{"compound": "wurtzite InN", "space_group": "P63mc", "system": "+3.6% shear strain between [1-100] and [11-20]", "method": "vdW-DF2", "calculated bandgap [eV]": 0.0, "experimental value": "unstrained InN (wurtzite, P63mc): band gap = 0.7 eV (298 K, approximate)"}
{"compound": "Bi3AsTe6", "space_group": "R3m", "method": "r2SCAN+rVV10", "calculated bandgap [eV]": 0.4}